| Crystal | Space group | System | Method | Remark | Result |
|---|---|---|---|---|---|
| HfO2 (hafnium oxide) | No. 29 | N–Y complex (N_O–Y_Hf), charge +1, at a 3-fold site of O, C1 symmetry, local vibrational mode: the only one, mainly a stretch of O-N | HSE06 at r2SCAN's lattice | its lab check passed, but had no case like this | harmonic vibrational frequency 1144 cm^-1 |
| amorphous indium gallium oxide with an atomic In:Ga ratio of 1:5 | - | Ga atom (bonded to 5 O at 1.85 to 2.32 Å), non-defective cell, melt-quench realization 5 | HSE06 on r2SCAN geometries | such values missed their lab check; a learned potential made the glass | ⁷¹Ga NMR quadrupolar coupling parameter C_Q -30.6 MHz |
| Si2N2O (disilicon dinitride oxide) | No. 36 | Al–N complex (Al_Si–N_O), charge 0, spin 1, about C1 symmetry, nucleus: Si with 4 N at 1.69 to 1.75 Å, 1.75 Å from the atom with the most spin | r2SCAN on HSE06 geometries | the isotropic part lacks core polarization | ²⁹Si Fermi contact term 26.6 MHz; ²⁹Si anisotropic HFCC A_aniso (A∥ = A_iso + 2A_aniso) -0.26 MHz |
| the aqueous equilibrium [Cd(C5H7O2)(H2O)5]⁺ ⇌ [Cd(C5H7O2)(OH)(H2O)2] + 2 H2O + H⁺ | - | ligand, in any protonation state: acetylacetonate | r2SCAN-D4/SMD//B3LYP-D4 with no outer waters and a literature proton hydration energy | the same calculation in ωB97M-V/SMD missed its lab check; the method's mean absolute error on like measurements is 4.0 log units | pKa value at 25 °C 8.9 |
| gas-phase reaction Mo(thd)3 + NH3 → Mo(NH2)(thd)2 + Hthd | - | thd: 2,2,6,6-tetramethyl-3,5-heptanedionato | ωB97M-V | - | transition-state imaginary wavenumber (magnitude) 546 cm^-1; TS N-H bond distance (cleaving bond) 1.488 angstrom; TS Mo-O bond distance (cleaving bond) 2.177 angstrom; O-H distance of the forming bond at the TS 1.066 angstrom; Mo-N distance of the forming bond at the TS 2.121 angstrom |
| hydroxylated wurtzite ZnO(0001) (5.6 bridging OH/nm²) | - | surface O atom (bonded to H and 2 Zn; donating an H bond to O; 0.1 Å above the adsorbate-free surface's top heavy atom) beside the adsorbed product of the step O-In(NMe2)2* + H2O → O-In(NMe2)(OH)* + HNMe2 (earlier: In(NMe2)3 monomer binds at O-H and loses NMe2 as HNMe2), surface coverage 0.92 nm⁻² | r2SCAN+rVV10 | the slab has an unscreened polarization field; the product may have lower forms | r(O-H) 0.99 angstrom; r(O-Zn) 2.02 angstrom; d(H···O) of the donated H-bond 1.86 angstrom |
| amorphous oxide with a metal composition of In:Ga:Zn = 4:1:1 | - | O atom (bonded to 1 In, 1 Ga and 1 Zn; to 2 In, 1 Ga and 1 Zn without the defect; 2.48 Å from the defect) at an O vacancy holding two H (charge 0; as two H on metals; the missing O was bonded to 4 In; nearest metals In at 2.1 Å, In at 2.2 Å, In at 2.3 Å, In at 2.4 Å and Ga at 3.2 Å) | HSE06 on r2SCAN geometries | such values missed their lab check; a learned potential made the glass | C_Q(¹⁷O) 5.07 MHz |
| amorphous oxide with a metal composition of In:Ga:Zn = 3:2:1 | - | O atom (bonded to 2 In and 2 Zn; 2.62 Å from the defect) at an O vacancy holding one H (charge -1; as H on metal; the missing O was bonded to 1 In, 2 Ga and 1 Zn; nearest metals Ga at 1.8 Å, In at 1.9 Å, Ga at 2.3 Å, Zn at 2.3 Å and Ga at 3.5 Å) | LAK on r2SCAN geometries | such values missed their lab check; a learned potential made the glass; metals trap two of the electrons, and in HSE06 such forms are almost never as stable as charge +1 | C_Q(¹⁷O) 2.51 MHz |